* Na2Pt2B (space group P4/mbm): DFT-PBEsol magnetic moment 0.00 μB per atom
* intermetallic Ca₂Mg₃Al (space group P6₃/mmc): DFT-r2SCAN magnetic moment 0.00 μB per atom
* Al₈C₃N₄ (space group R3̄m): DFT-r2SCAN magnetic moment 0.00 μB per atom
* strontium osmium nitride (Sr₂OsN₃) (space group Immm): rev-vdW-DF2 magnetic moment 0.00 μB per atom
* ThZr3Se6 (space group C2/m): r2SCAN+rVV10 magnetic moment 0.00 μB per atom
* ruthenium phosphide (Ru₃P₂) (space group Pn3̄m): DFT-r2SCAN magnetic moment 0.00 μB per atom
* intermetallic Lu₇Y₂Cu₆ (space group I4/mmm): DFT-r2SCAN magnetic moment 0.00 μB per atom
* barium cadmium oxide (BaCdO₂) (space group Cmcm): DFT-r2SCAN magnetic moment 0.00 μB per atom
* phenakite-type FLiBe: r2SCAN+rVV10 magnetic moment 0.00 μB per atom
* lithium magnesium arsenide (LiMgAs) (space group F4̄3m): DFT-r2SCAN magnetic moment 0.00 μB per atom
* LiHgBi (space group F-43m): DFT-r2SCAN magnetic moment 0.00 μB per atom
* WB₂Se₂S₂ (space group P3m1): rev-vdW-DF2 magnetic moment 0.00 μB per atom
* sodium hafnium molybdenum oxide (Na₈HfMo₆O₂₄) (space group P2₁/c): DFT-r2SCAN magnetic moment 0.00 μB per atom
* lanthanum gold oxide (LaAuO₃) (space group Pnma): DFT-r2SCAN magnetic moment 0.00 μB per atom
* lutetium cadmium indium selenide (LuCdInSe₃) (space group Cmcm): r2SCAN+rVV10 magnetic moment 0.00 μB per atom
* LaPtGe (space group I41md): DFT-r2SCAN magnetic moment 0.00 μB per atom